Simulation summary

rock salt SnP by DFT-LDA -> mean atomic volume 20.9 Å3/atom
L11 PtCu [R-3m], at 3 GPa by DFT (PBEsol) -> basal-plane resistivity scaling figure of merit (ρ_0λ) 6.481 10⁻¹⁶ Ω m², ρ × λ parallel to the c axis 14.32 10⁻¹⁶ Ω m²
WNb2ReS8 [Pmm2] by GFN1-xTB (tight binding) (remark: doubtful: it relaxed to a cell whose proportions differ from the given one's by over 8%; without LO-TO splitting) -> maximum zone-center phonon frequency (no LO-TO splitting) 409 1/cm
GaAlAsSb [R3m] by r2SCAN meta-GGA -> hole eff. mass (directional harmonic avg.) 0.153 m₀
NaAsNF [R3m] by PBE+D3(BJ) -> formation energy from the elements -0.96 eV/atom
IrCu3Al8 [C222], +1.5% biaxial strain in the (010) plane by r2SCAN meta-GGA -> mean atomic volume 15.0 Å3/atom
Bi2Te2S, 2D form, +4% biaxial strain in its plane by DFT (PBEsol) -> computed smallest direct gap 0.975 eV
CdZnSeTe [P3m1], +1.5% biaxial strain in the (11-20) plane by Stillinger-Weber (force field) -> E(ε) − E(0) 3.836 meV atom⁻¹, average in-plane stress (σ_xx + σ_yy)/2 (tensile > 0) 1.455 GPa
ZnPbZr2S6 [Pmm2] by HSE06@PBE -> computed smallest direct gap 2.842 eV
Pt2HgS3 [P-3m1] by MACE-MPA-0 (machine-learned potential) -> G_VRH 9.69 GPa, VRH Young's modulus 27.46 GPa, elastic constant C11 119.9 GPa, elastic constant C12 54.32 GPa, elastic constant C13 35.08 GPa, elastic constant C33 54.56 GPa
TiWO5 [Pmm2], +1.6% uniaxial strain along [010], other dimensions held by r2SCAN meta-GGA -> computed smallest direct gap 0.844 eV
Sn3Si5Ge8 [Cm], Cm order with 50% unlike pairs by DFT (PBE) -> formation energy from the elements 0.06 eV/atom
Sr2Hf2O5Te [I422], at 2 GPa by r2SCAN meta-GGA -> computed band gap E_g 2.16 eV
TiRe [Cmmm] by PET-MAD-S 1.6 (machine-learned potential) -> lowest ω_opt(Γ) (< 0 if imaginary) 200.7 1/cm
Li2BiNbO6 [R3] by HSE06@PBE -> computed smallest direct gap 2.848 eV
Pt3Cu [Pmmm] by DFT (PBE) -> density of states within about 0.2 eV of the Fermi energy 1.389 states/eV per atom, avg. Fermi velocity v_F 2.654 10⁵ m/s
Pt2PdNiSi4 [Pm], -1% biaxial strain in the (010) plane by DFT-LDA -> mean atomic volume 13.8 Å3/atom
Sn3BiSb5Te12, 2D form by PBE0@PBE -> computed band gap E_g 1.48 eV
MgCr2O4 [I41/amd], +2% biaxial strain in the (001) plane by r2SCAN meta-GGA -> electron effective mass 0.92 m₀
Cr3Ge [Cmmm] by MACE-MPA-0 (machine-learned potential) -> formation energy from the elements 0.18 eV/atom
HfSnN2F2 [P-4m2] by DFT (PBEsol) -> electron effective mass 0.34 m₀
Sr2HfTiO6 [P4/mmm] by DFT-LDA -> formation energy from the elements -3.66 eV/atom
HfWSbP [Imm2], +1.2% biaxial strain in the (001) plane by PET-MAD-S 1.6 (machine-learned potential) -> mean atomic volume 19.0 Å3/atom
TaMoS4 [P-6m2] by rev-vdW-DF2 -> crystal density 6.031 g cm⁻³, mean nearest-neighbour distance 2.444 Å, lattice parameter along the a axis 3.246 Å, c-axis lattice parameter 12.23 Å, average distance from the S site to its 3 nearest neighbors 2.444 Å
TiWGe [P-62m], at 12 GPa by r2SCAN meta-GGA -> density of states within about 0.2 eV of the Fermi energy 0.757 states/eV per atom
ScPbPI2 [P-6m2] by r2SCAN meta-GGA -> electron effective mass 0.90 m₀
WReS2Te2 [Pm] by r²SCAN+rVV10 -> density of states within about 0.4 eV of the Fermi energy 0.179 states/eV per atom
Ca2RuSnO6 [I4/m] by DFT (PBEsol) -> crystal density 5.482 g cm⁻³, mean nearest-neighbour distance 2.072 Å, lattice parameter along the a axis 5.471 Å, c-axis lattice parameter 8.014 Å, average distance from the Ca site to its 8 nearest neighbors 2.578 Å
GaAlP2 [P3m1] by DFT (PBE) -> mean atomic volume 20.9 Å3/atom
Nb2AsP [Imm2], -0.75% biaxial strain in the (001) plane by WC -> density of states within about 0.2 eV of the Fermi energy 0.182 states/eV per atom
ZrTaSe2Te2 [P2/m] by r²SCAN+SOC (remark: doubtful: it includes the strain energy of another functional's geometry) -> formation energy from the elements -0.92 eV/atom
Ca3ZrTi2O9 [P4/mmm] by rigid-ion Morse (force field) -> bulk modulus B 179 GPa